When monoclinic Pb2MnWO6 (C2/m) (collinear up-up-down state) is calculated with HSE06 hybrid DFT, the maximum local spin moment is 4.546 μ_B and the energy relative to the ferromagnetically initialized state is -6.889 meV per Mn atom.
We ran HSE06 hybrid DFT on KRhF6 (R-3) (+1% biaxial strain in the (10-10) plane) and found that its maximum local spin moment is 1.359 μ_B.
When tetragonal Li2MnCl4 (I-42m) (+2.4% equibiaxial strain in (001), other strain components zero) is calculated with HSE06 hybrid DFT, the maximum local spin moment is 4.299 μ_B.
We ran HSE06 hybrid DFT on rhombohedral ScInGaCrO6 (R3) and found that its maximum local spin moment is 2.612 μ_B.
When trigonal Cs2LiCrH6 (P-3m1) (ferromagnetic (0001) sheets with alternating magnetization) is calculated with LDA+SOC, the maximum local spin moment is 2.895 μ_B and the maximum absolute local orbital moment is 0.023 μ_B.
We ran r2SCAN meta-GGA on Co5NiO8 (R3m) and found that its maximum local spin moment is 2.560 μ_B.
We ran rev-vdW-DF2+U on C14H20CuF12N2O2 (P2/c) (at 1.5 GPa) and found that its maximum local spin moment is 0.635 μ_B.
When triclinic FeGe2F6 (P-1) (biaxial ε∥ = -3%, (001) plane) is calculated with vdW-DF-C09, the maximum local spin moment is 3.646 μ_B.
We ran DFT (PBEsol) on hexagonal Gd2O3 ([11-20]–[1-100] shear strain: +3.6%) and found that its maximum local spin moment is 6.778 μ_B, its strain energy Es is 2.795 meV/atom and its shearing stress is 1.826 GPa.
We ran LDA+U on tetragonal ScAgCu2F8 (I-4) (biaxial ε∥ = +3.6%, (001) plane) and found that its maximum local spin moment is 0.816 μ_B.
When trigonal Mn2NiO8 (P-3) (collinear up-up-down state) is calculated with rev-vdW-DF2, the maximum local spin moment is 1.121 μ_B and the energy relative to the FM-initialized state is -8.674 meV per Ni atom.
We ran PBEsol+U+SOC on rhombohedral GdKS2 (R-3m) and found that its maximum local spin moment is 6.828 μ_B and its maximum absolute local orbital moment is 0.007 μ_B.
We ran HSE12s on Ba2CoPO6 (Fm-3m) (spins alternating (001) planes) (remark: doubtful: the result may have an error that comes from the set-up or the analysis) and found that its maximum local spin moment is 3.118 μ_B.
We ran r2SCAN+rVV10 on V2MoTe6 (P-6m2) and found that its maximum local spin moment is 1.225 μ_B.
When MnS2 (P63mc) (-3.6% biaxial strain in the (0001) plane, other dimensions held) is calculated with HSE06 hybrid DFT, the maximum local spin moment is 3.261 μ_B. In experiments on unstrained MnS2 (pyrite, Pa-3), the ordered moment is 5 μB (for Mn).
When CuMn2InS4 (I-42m) is calculated with r2SCAN meta-GGA, the maximum local spin moment is 4.248 μ_B.
We ran DFT (PBEsol) on monoclinic RbRuO2 (C2/c) (at 1.5 GPa) and found that its maximum local spin moment is 0.645 μ_B.
We ran HSE06 hybrid DFT on orthorhombic MgFe2O3 (Immm) (in the MgCu2O3 lattice) and found that its maximum local spin moment is 3.672 μ_B.
When orthorhombic Sr2CuF6 (Cmce) (uniaxial strain ε = +0.5% along [100]) is calculated with r2SCAN meta-GGA, the maximum local spin moment is 0.750 μ_B, the strain energy Es is 0.088 meV/atom and the uniaxial stress σ (positive in tension) is 0.508 GPa.
We ran DFT (PBEsol) on rhombohedral MgCoZn2O6 (R3) (at 5 GPa) and found that its maximum local spin moment is 1.111 μ_B.
We ran r2SCAN+D3(BJ) on monoclinic CrF5 (C2/m) and found that its maximum local spin moment is 1.051 μ_B.
We ran HSE06 hybrid DFT on trigonal VSn2PtS8 (P-3m1) (in the VSn2PtSe8 lattice) and found that its maximum local spin moment is 1.258 μ_B.
When NdHI2 (R3m) is calculated with HSE06+D3(BJ) (remark: not the ground state), the maximum local spin moment is 3.004 μ_B.
When trigonal BaIrPtO6 (P312) (biaxial ε∥ = +0.5%, (0001) plane) is calculated with r2SCAN+SOC, the maximum local spin moment is 1.166 μ_B and the maximum absolute local orbital moment is 0.031 μ_B.